Calculated properties

crystal, space group, theory, result
C13H14ClNO2S2, P21, r2SCAN+rVV10, average Bader volume of C 9.3 Å3; average Bader volume of H 6.2 Å3; average Bader volume of O 16.7 Å3; average Bader volume of N 10.6 Å3; average Bader volume of S 29.6 Å3; average Bader volume of Cl 32.8 Å3
Bi1 Pd3 Te1, "P2/m, monoclinic", DFT-r2SCAN, average Bader volume of Pd 18.2 Å3; average Bader volume of Bi 25.2 Å3; average Bader volume of Te 29.5 Å3